Computed values

Q: What does r2SCAN give for an unsupported (100) film with a thickness of 1.1 nm, made of CoSi in No. 198 (20 atomic layers, both faces Co/Si-terminated and cut 1.32 Å above the next Co/Si layer, 300 K, current along the less conductive in-plane <100> axis, by projection on atomic spheres) (remark: magnetic here, unlike the bulk, perhaps spuriously; functionals differ widely on its moments)?
A: The share of the ballistic conductance (layer 7 from the top, Co) is 8.9 %, the share of the ballistic conductance (layer 8 from the top, Si) is 0.4 %, the share of the ballistic conductance (layer 9 from the top, Si) is 0.5 %, the share of the ballistic conductance (layer 10 from the top, Co) is 8.0 %, the share of the ballistic conductance (layer 11 from the top, Co) is 4.6 % and the share of the ballistic conductance (layer 12 from the top, Si) is 0.5 %.

Task: estimate the r²SCAN+rVV10//rev-vdW-DF2 result for SiBr₃I_ads → SiBr₂I_ads + Br_ads on silicon-terminated TiSi₂(111) with the C54 structure (remark: the same calculation in rev-vdW-DF2 missed its lab check).
Answer: activation barrier from the adsorbed reactant 0.42 eV and energy of the transition state relative to the gas-phase reactant -0.09 eV

Task: estimate the rev-vdW-DF2//r²SCAN+rVV10 result for the reaction O-H* + Ru(cymene)(chd) → O-Ru(chd)(cymene·H)* (Ru(cymene)(chd) = (1,3-cyclohexadiene)(p-cymene)ruthenium) at a full inhibitor layer of acetic acid (bound by AcOH + OH* → C2H3O2* + H2O; 0.7 per nm²) on methylated amorphous SiO2 (a model of SiOCH), with 2.8 Si-CH3 and 1.4 OH per nm² (1.45 nm² cell) (remark: not checked against measurements; an unconfirmed saddle; one patch of a glass that a learned potential made; the slab may have a lower form).
Answer: transition-state energy (relative to the separated reactants) 1.40 eV, activation barrier (from the adsorbed state) 2.09 eV and shift of the transition-state energy by the inhibitor (inhibited less uninhibited surface, each at its best site) 0.63 eV

Q: What does rev-vdW-DF2 give for the reaction MoO2Cl2(g) + 5 SiH3N(CH3)2(g) → MoSi2(s) + 5 CH3NCH2(g) + SiCl2(g) + 2 SiO(g) + 10 H2(g) (remark: this method missed its lab check, putting depositions too far uphill)?
A: The electronic reaction energy is 8.54 eV, the reaction free energy with each gas at 1 bar (200 °C) is 0.04 eV, the reaction free energy with each gas at 1 bar (300 °C) is -1.46 eV and the reaction free energy with each gas at 1 bar (400 °C) is -2.98 eV.

Q: What does r2SCAN give for an O atom (bonded to 2 In and 1 Zn; 3.20 Å from the defect) at an O vacancy (charge 0; the missing O was bonded to 4 In; nearest metals In at 2.0 Å, In at 2.1 Å, In at 2.5 Å, In at 2.5 Å and Ga at 3.5 Å) in low-density a-InGaZnO₄ (ρ = 5.53 g/cm³) (remark: not checked against measurements; a learned potential made the glass; with the core hole its sign may differ)?
A: The initial-state O 1s binding-energy shift (relative to its element's mean in the defect-free film) is -0.38 eV and the initial-state O 1s binding-energy shift (relative to the same atom without the defect) is 0.03 eV.

Task: estimate the harmonic transition-state theory on RPBE//rev-vdW-DF2 result for the reaction Si2H6* → 2 SiH3* on Ir(111) precovered with 7.8 Si per nm² (1.03 nm² cell) (remark: the reactant is unbound in this method, so this means little).
Answer: log10 of the forward rate constant in s⁻¹ (200 °C) 1.7, log10 of the forward rate constant in s⁻¹ (300 °C) 3.3 and log10 of the forward rate constant in s⁻¹ (400 °C) 4.4

Q: What does rev-vdW-DF2 give for Co(CO)₃(NO) on a distorted clean cubic TaN(100) surface (coverage 0.65 per nm², intact) (remark: the same calculation in r2SCAN+rVV10 missed its lab check; distant slab atoms move, so it may depend on the cell's size; the thin slab distorts; the surface is metastable, as it has a lower form)?
A: The adsorption energy (negative if bound) is -3.65 eV.

Q: What does LAK + defect scattering theory give for interstitial Cl in Al3Ta in I4/mmm (D022 structure) (remark: not checked against measurements; only the initial slope, as a whole at.% may add far less; spin-orbit coupling would change it; another form has nearly the same energy)?
A: The residual resistivity in the dilute limit (averaged over directions) is 36.4 μΩ cm per at.%.

Q: What does transition-state theory with Eckart tunneling on PW6B95-D3(BJ)//ωB97X-D3(BJ) give for the gas-phase reaction HCl + SiH(OSiH3)3 → H2 + SiCl(OSiH3)3 (second reactant: a molecular model of a hydride; surface modeled: silica) (remark: not checked against measurements)?
A: The log10 of the rate constant in cm³ molecule⁻¹ s⁻¹ (100 °C, high-pressure limit) is -31.5, the log10 of the rate constant in cm³ molecule⁻¹ s⁻¹ (200 °C, high-pressure limit) is -27.6, the log10 of the rate constant in cm³ molecule⁻¹ s⁻¹ (300 °C, high-pressure limit) is -25.1 and the log10 of the rate constant in cm³ molecule⁻¹ s⁻¹ (400 °C, high-pressure limit) is -23.2.

Task: estimate the transition-state theory on rev-vdW-DF2//r²SCAN+rVV10 result for the reaction MoCl5 → MoCl4* + Cl* at a full inhibitor layer of acetic acid (bound by AcOH + OH* → C2H3O2* + H2O; 6.7 per nm²), less one molecule per cell, on amorphous HfO2 with 6.7 OH per nm² (1.19 nm² cell, gas at 10 Pa) (remark: not checked against measurements; a higher saddle may lie on the way; an unconfirmed saddle; one patch of a glass that a learned potential made; other bonds change too; the product can fall back, so it assumes a further step that takes 1 s; with estimated vibrations).
Answer: log10 of the net rate per site in s⁻¹, ignoring competing reactions (250 °C) -25.4, log10 of the net rate per site in s⁻¹, ignoring competing reactions (400 °C) -20.3 and log10 of the net rate per site in s⁻¹, ignoring competing reactions (550 °C) -18.3

Q: What does rev-vdW-DF2 give for Li adatom on a free-standing 1H-NbS₂ monolayer with a V_S2 column vacancy (top and bottom S of the same column missing) (where it lands) (remark: the same calculation in r2SCAN+rVV10 missed its lab check)?
A: The distance from the sheet's mid-plane is 3.01 Å.

Q: What does transition-state theory on optB88-vdW//r²SCAN+rVV10 give for the reaction Ru(EtCp)(NC4H4) → Ru(EtCp)* + NC4H4* (Ru(EtCp)(NC4H4) = (ethylcyclopentadienyl)(pyrrolyl)ruthenium) on clean Mo(110) (1.12 nm² cell, gas at 10 Pa) (remark: r2SCAN+rVV10 missed its lab check on sticking probabilities; a higher saddle may lie on the way; the adsorbed molecule has a nearly broken bond; the product can fall back, so it assumes a further step that takes 1 s)?
A: The log10 of the net rate per site in s⁻¹, ignoring competing reactions (150 °C) is 0.6, the log10 of the net rate per site in s⁻¹, ignoring competing reactions (250 °C) is 0.5, the log10 of the net rate per site in s⁻¹, ignoring competing reactions (350 °C) is 0.4 and the log10 of the net rate per site in s⁻¹, ignoring competing reactions (450 °C) is 0.4.

Task: estimate the PBEsol on HSE06 geometries result for the S–O complex (S_Si–Oᵢ) in c-Si (charge +1, spin 1/2, about C1 symmetry).
Answer: net spin on all the O atoms 0.01 electrons, net spin on all the S atoms 0.05 electrons and net spin on all the Si atoms 0.94 electrons

Q: What does ωB97X-D3(BJ) give for gaseous Hf(NCO)⁺ (singlet, cation of: (isocyanato)hafnium)?
A: The Hf-N distance is 1.894 Å.

Q: What does one-shot HSE06 on r²SCAN+rVV10 orbitals and geometries give for an isolated slab with 8 metal-atom layers built from bulk ferroelectric Pca21 ZrO₂ in the (111) orientation (polar axis c, with 1 × (F⁻ added on the positive face and O replaced by F on the negative face) per 46 Å² cell) (remark: not checked against measurements)?
A: The surface energy (mean of both faces, relative to the crystal and free HF and H2O at 0 K) is 0.74 J/m², the energy relative to the bulk monoclinic (P21/c) phase and free HF and H2O at 0 K is 193.8 meV per cation, the energy of the crystal that it was cut from relative to the bulk monoclinic (P21/c) phase is 62.4 meV per cation, the energy change from the bare film (per pair of charges put on the faces, taking up HF and giving off H2O, negative if favorable) is -3.337 eV and the change in ionisation energy from the bare film (from the bulk band edge, mean of both faces) is -0.15 eV.

Q: What does r²SCAN+rVV10 give for single Mn atom on suspended h-BN monolayer with a tetravacancy centred on one N whose 6 edge atoms are each terminated by one H (at the transition state for passing through)?
A: The distance from the sheet's mid-plane is 0.00 Å, the Bader charge of Mn is 0.28 e, the Hirshfeld moment of Mn is 4.49 μB, the net spin moment is 5 μB, the shortest Mn-N distance is 2.15 Å and the deformation energy of the sheet is 0.83 eV.

Task: estimate the r2SCAN result for the Ge–Si complex (Ge_Si–Si_N) in β-Si₃N₄ in No. 176 (charge +3, Cs symmetry, local vibrational mode: the 2nd highest of 4, mostly of atoms other than the defect's Si, in a phonon gap) (remark: its lab check passed, but had no case like this).
Answer: harmonic wavenumber 797 cm-1 and harmonic wavenumber (³⁰Si in place of ²⁸Si at the defect's Si) 796 cm-1

Task: estimate the PBEsol + defect scattering theory result for off-center substitutional N at the W site in W in No. 229 (remark: spin-orbit coupling would change it).
Answer: residual resistivity in the dilute limit 10.7 μΩ cm per at.%

Q: What does transition-state theory on optB88-vdW//r²SCAN+rVV10 give for the reaction C4H9S* → C4H8 + SH* at a full inhibitor layer of butanethiol (bound by BuSH → C4H9S* + ½ H2; 5.6 per nm²) on bare TiN(100) surface (1.78 nm² cell) (remark: r2SCAN+rVV10 missed its lab check on layers' densities and losses; the loss may only thin the layer; with estimated vibrations)?
A: The log10 of the net rate per site in s⁻¹, ignoring competing reactions (150 °C) is -16.7, the log10 of the net rate per site in s⁻¹, ignoring competing reactions (250 °C) is -10.9, the log10 of the net rate per site in s⁻¹, ignoring competing reactions (350 °C) is -7.0 and the log10 of the net rate per site in s⁻¹, ignoring competing reactions (450 °C) is -4.1.

Q: What does LAK on r²SCAN geometries give for an O atom (bonded to 1 In and 2 Ga; 3.54 Å from the defect) at an O vacancy holding one H (charge -1; as H on metal; the missing O was bonded to 1 Ga and 3 Zn; nearest metals Zn at 1.7 Å, Zn at 1.8 Å, Zn at 2.3 Å, Ga at 2.8 Å and In at 3.5 Å) in amorphous 1:2:1 indium-gallium-zinc oxide (remark: such values missed their lab check; a learned potential made the glass; metals trap two of the electrons, and in HSE06 such forms are almost never as stable as charge +1)?
A: The quadrupole coupling C_Q of ¹⁷O is 5.51 MHz.

Q: What does HSE06 (partly with r²SCAN force constants) + T-matrix and Boltzmann transport give for an Y substitutional (Y_C) in diamond (C) (charge -1, no free-carrier scattering, 1e20 defects/cm³) (remark: the same calculation in r2SCAN missed its lab check on dopants that give free carriers; from a small supercell, whose images affect the defect strongly)?
A: The lattice thermal conductivity at 200 K is 476 W/(m K), the lattice thermal conductivity at 400 K is 413 W/(m K) and the lattice thermal conductivity at 600 K is 388 W/(m K).

Q: What does transition-state theory on HSE06-D3(BJ)//r²SCAN+rVV10 give for the reaction [C6H6N]* + Mo(CO)6 → [C6H6N]Mo(CO)5* + CO at a full inhibitor layer of aniline (bound by aniline + OH* → C6H6N* + H2O; 4.5 per nm²), less one molecule per cell, on amorphous Al₂O₃ surface bearing 7.2 OH groups per nm² (1.11 nm² cell, gas at 10 Pa) (remark: not checked against measurements; one patch of a glass that a learned potential made; the slab has a lower form; with estimated vibrations)?
A: The log10 of the net rate per site in s⁻¹, ignoring competing reactions (150 °C) is -16.4, the log10 of the net rate per site in s⁻¹, ignoring competing reactions (250 °C) is -13.4 and the log10 of the net rate per site in s⁻¹, ignoring competing reactions (350 °C) is -11.2.

Q: What does r²SCAN+rVV10 give for a C atom (bonded to O and Ru, and to 3 Ru of the surface; one of 3 alike) of intact adsorbed tricarbonyl(2,3-dimethylbutadiene)ruthenium on clean Ru(0001) (coverage 0.99 per nm²) (remark: at best metastable, as a reacted form is lower)?
A: The bond length C-O is 1.25 Å, the bond length C-Ru is 2.00 Å, the shortest bond length C-Ru (to the surface) is 2.14 Å, the longest bond length C-Ru (to the surface) is 2.28 Å and the height above the adsorbate-free surface's top heavy atom is 1.6 Å.

Q: What does RPBE + dilute-defect thermodynamics give for a vacancy on the Al sublattice (V_Al) in Al₈Mo₃ in No. 12 (the 4i Al site whose nearest neighbor is Al at 2.65 Å, cell with β = 101°) (remark: not checked against measurements)?
A: The effective formation energy at low temperature (stoichiometric crystal) is 1.94 eV.

Q: What does PBEsol give for LaNi₅P₃ in No. 63 (r2SCAN structure, axes a < c < b)?
A: The ballistic conductance per area (across the (001) plane) is 0.382 ×10¹⁵ S/m², the ballistic conductance per area (across the (100) plane) is 0.461 ×10¹⁵ S/m², the ballistic conductance per area (across the (010) plane) is 0.372 ×10¹⁵ S/m², the ballistic conductance per area (across the (110) plane) is 0.458 ×10¹⁵ S/m², the ballistic conductance per area (across the (101) plane) is 0.464 ×10¹⁵ S/m² and the ballistic conductance per area (across the (011) plane) is 0.403 ×10¹⁵ S/m².

Task: estimate the r²SCAN+rVV10 result for 6.25 cat.% W-doped tetragonal HfO₂ (P42/nmc) with compensating vacancies on 3.12% of cation sites (stress-free, one quasi-random Hf29W2O64 cell) (remark: the tetragonal cell is distorted, and is tetragonal only on average).
Answer: volume per cation site 33.36 Å³

Q: What does PBE0-D3(BJ)/SMD//B3LYP-D4 with 12 explicit outer waters give for the formation of the [WO₂(C₂O₄)(OH)(H₂O)]⁻ anion by H⁺ release from aqueous [WO(C₂O₄)(OH)₂(H₂O)] (ligand, in any protonation state: oxalate) (remark: the same calculation in ωB97M-V/SMD missed its lab check; the method's mean absolute error on like measurements is 2.2 log units; a species often fell apart among outer waters; a structure keeps a stray imaginary mode)?
A: The pKa at 25 °C is -2.9.

Q: What does HSE06 give for Na substituting for Al (Na_Al) in ordered In₀.₁₂₅Al₀.₈₇₅N in No. 8 (an ordered alloy, on the 2a site with 4 N neighbours at a mean 1.91 Å) (remark: this charge state isn't settled)?
A: The distance from the Na atom to its nearest neighbour, N (charge +1) is 2.24 Å, the displacement of the Na atom from the lattice site (charge +1) is 0.06 Å, the distance from the Na atom to its nearest neighbour, N (charge -1) is 2.21 Å, the displacement of the Na atom from the lattice site (charge -1) is 0.02 Å, the distance from the Na atom to its nearest neighbour, N (charge -2) is 2.20 Å and the displacement of the Na atom from the lattice site (charge -2) is 0.04 Å.

Task: estimate the r2SCAN result for InGaZnO4 (R3m) with La on 25% of the Zn sites (3.1×10²¹ cm⁻³) (crystal with Ga and Zn in separate layers, periodic array of neutral dopants, at the undoped r2SCAN lattice, site symmetry 3m) (remark: not checked against measurements).
Answer: mean nearest-neighbor distance of La 2.230 Å, shortest nearest-neighbor distance of La 2.198 Å, longest nearest-neighbor distance of La 2.240 Å, displacement of La from the lattice site 0.10 Å and mean nearest-neighbor distance of the replaced atom in the undoped host 1.987 Å

Q: What does r²SCAN+rVV10//rev-vdW-DF2 give for AlBr₂Cl* → AlBr₂* + Cl* on the Al-terminated Al₃Ti(110) surface (remark: the same calculation in rev-vdW-DF2 missed its lab check)?
A: The activation barrier from the adsorbed reactant is 0.23 eV and the energy of the transition state relative to the gas-phase reactant is -2.00 eV.

Q: What does HSE06 give for the tetragonal (P42/nmc) phase of HfO₂ with cation-site Sc on 3.12% of cation sites and anion-site F on 1.56% of anion sites (stress-free, one quasi-random Hf31ScO63F cell) (remark: not checked against measurements; the tetragonal cell is distorted, and is tetragonal only on average)?
A: The shortest edge of the pseudocubic cell is 5.069 Å, the middle edge of the pseudocubic cell is 5.093 Å and the longest edge of the pseudocubic cell is 5.203 Å.

Task: estimate the r²SCAN+rVV10 result for zinc blende AlN with B on 8.33% of the cation sites and Lu on 8.33% of the cation sites (stress-free, one quasi-random Al40B4Lu4N48 cell) (remark: not checked against measurements).
Answer: lattice constant a 4.368 Å